compound & space group & theory & result \\
\hline
orthorhombic PbBi₂Nb₂O₉ & - & r2SCAN meta-GGA & Pb rms displacement from equilibrium along a, ⟨u_a²⟩^(1/2), at 298 K 0.102 Å; b-axis RMS displacement of Pb at 298 K 0.108 Å; 298 K rms displacement ⟨u_c²⟩^(1/2) of lead atoms 0.090 Å; Bi rms displacement from equilibrium along a, ⟨u_a²⟩^(1/2), at 298 K 0.103 Å; b-axis RMS displacement of Bi at 298 K 0.091 Å; 298 K rms displacement ⟨u_c²⟩^(1/2) of bismuth atoms 0.100 Å \\
CsYZnTe₃ & Cmcm, #63 & r2SCAN+rVV10 & Zn rms displacement from equilibrium along a, ⟨u_a²⟩^(1/2), at 298 K 0.130 Å; b-axis RMS displacement of Zn at 298 K 0.148 Å; 298 K rms displacement ⟨u_c²⟩^(1/2) of zinc atoms 0.118 Å; Te rms displacement from equilibrium along a, ⟨u_a²⟩^(1/2), at 298 K 0.111 Å; b-axis RMS displacement of Te at 298 K 0.123 Å; 298 K rms displacement ⟨u_c²⟩^(1/2) of tellurium atoms 0.113 Å \\
MgZnSi2O6 & C2/c & r2SCAN meta-GGA & Mg rms displacement from equilibrium along a, ⟨u_a²⟩^(1/2), at 298 K 0.083 Å; b-axis RMS displacement of Mg at 298 K 0.083 Å; 298 K rms displacement ⟨u_c²⟩^(1/2) of magnesium atoms 0.069 Å; Zn rms displacement from equilibrium along a, ⟨u_a²⟩^(1/2), at 298 K 0.089 Å; b-axis RMS displacement of Zn at 298 K 0.084 Å; 298 K rms displacement ⟨u_c²⟩^(1/2) of zinc atoms 0.074 Å \\
Ba₃Ta₂MoO₉ & P-3m1, #164 & r2SCAN+U & 298 K rms displacement ⟨u_c²⟩^(1/2) of barium atoms 0.076 Å; u_rms of Ba perpendicular to c at 298 K 0.076 Å; 298 K rms displacement ⟨u_c²⟩^(1/2) of tantalum atoms 0.051 Å; u_rms of Ta perpendicular to c at 298 K 0.052 Å; 298 K rms displacement ⟨u_c²⟩^(1/2) of molybdenum atoms 0.051 Å; u_rms of Mo perpendicular to c at 298 K 0.051 Å \\
PdZrF6 & P-31c & r2SCAN meta-GGA & 298 K rms displacement ⟨u_c²⟩^(1/2) of palladium atoms 0.093 Å; u_rms of Pd perpendicular to c at 298 K 0.101 Å; 298 K rms displacement ⟨u_c²⟩^(1/2) of zirconium atoms 0.088 Å; u_rms of Zr perpendicular to c at 298 K 0.098 Å; 298 K rms displacement ⟨u_c²⟩^(1/2) of fluorine atoms 0.139 Å; u_rms of F perpendicular to c at 298 K 0.133 Å \\
Ba2ScAlS5 & Cmc21 & r2SCAN+rVV10 & Al rms displacement from equilibrium along a, ⟨u_a²⟩^(1/2), at 298 K 0.090 Å; b-axis RMS displacement of Al at 298 K 0.098 Å; 298 K rms displacement ⟨u_c²⟩^(1/2) of aluminum atoms 0.106 Å; S rms displacement from equilibrium along a, ⟨u_a²⟩^(1/2), at 298 K 0.093 Å; b-axis RMS displacement of S at 298 K 0.102 Å; 298 K rms displacement ⟨u_c²⟩^(1/2) of sulfur atoms 0.104 Å \\
Ba₂MgGa₂P₄ & C2/m, #12 & r2SCAN meta-GGA & Ba rms displacement from equilibrium along a, ⟨u_a²⟩^(1/2), at 298 K 0.107 Å; b-axis RMS displacement of Ba at 298 K 0.107 Å; 298 K rms displacement ⟨u_c²⟩^(1/2) of barium atoms 0.116 Å; Mg rms displacement from equilibrium along a, ⟨u_a²⟩^(1/2), at 298 K 0.193 Å; b-axis RMS displacement of Mg at 298 K 0.104 Å; 298 K rms displacement ⟨u_c²⟩^(1/2) of magnesium atoms 0.106 Å \\
BiCu₃S₄ & Pmn2₁, #31 & r2SCAN meta-GGA & Bi rms displacement from equilibrium along a, ⟨u_a²⟩^(1/2), at 298 K 0.151 Å; b-axis RMS displacement of Bi at 298 K 0.140 Å; 298 K rms displacement ⟨u_c²⟩^(1/2) of bismuth atoms 0.141 Å; Cu rms displacement from equilibrium along a, ⟨u_a²⟩^(1/2), at 298 K 0.137 Å; b-axis RMS displacement of Cu at 298 K 0.136 Å; 298 K rms displacement ⟨u_c²⟩^(1/2) of copper atoms 0.133 Å \\
Sc₃AsTe₃ & P2₁/m, #11 & r2SCAN+rVV10 & Te rms displacement from equilibrium along a, ⟨u_a²⟩^(1/2), at 298 K 0.092 Å; b-axis RMS displacement of Te at 298 K 0.093 Å; 298 K rms displacement ⟨u_c²⟩^(1/2) of tellurium atoms 0.094 Å \\
SrGaAsO & P6₃mc, #186 & r2SCAN meta-GGA & 298 K rms displacement ⟨u_c²⟩^(1/2) of strontium atoms 0.106 Å; u_rms of Sr perpendicular to c at 298 K 0.089 Å; 298 K rms displacement ⟨u_c²⟩^(1/2) of gallium atoms 0.086 Å; u_rms of Ga perpendicular to c at 298 K 0.091 Å; 298 K rms displacement ⟨u_c²⟩^(1/2) of arsenic atoms 0.090 Å; u_rms of As perpendicular to c at 298 K 0.086 Å \\
Ba₂SrF₆ & Immm, #71 & r2SCAN meta-GGA & Ba rms displacement from equilibrium along a, ⟨u_a²⟩^(1/2), at 298 K 0.088 Å; b-axis RMS displacement of Ba at 298 K 0.088 Å; 298 K rms displacement ⟨u_c²⟩^(1/2) of barium atoms 0.089 Å; Sr rms displacement from equilibrium along a, ⟨u_a²⟩^(1/2), at 298 K 0.092 Å; b-axis RMS displacement of Sr at 298 K 0.088 Å; 298 K rms displacement ⟨u_c²⟩^(1/2) of strontium atoms 0.086 Å \\